compound & space group & theory & formation energy [eV per atom] & experimental value \\
\hline
plutonium trichloride (PuCl3) & No. 176 & DFT (PBEsol) & -2.08 & formation enthalpy = -230 kcal/mol (hexagonal) \\
Ag2AlGaSSe3 & No. 1 & DFT (PBEsol) & -0.53 & - \\